Task: estimate the DFT (r2SCAN) result for Ag2HgSnS3Se [Pm].
Answer: relative energy vs. Cm ordering 79.76 meV atom⁻¹